DFT results

κ-phase Hf₉W₄Co by DFT (PBE) => E_form -0.1 eV per atom
Ga3P2As (Cc), -3% biaxial strain in the (001) plane by DFT (PBEsol) => average volume per atom 20 A^3/atom
Na2TiF6 (P-3m1) by GW (G0W0@PBE) => calculated bandgap energy 8.8 eV
LiCuBi₂S₆ (R3) by DFT (PBEsol) => E_form -0.2 eV per atom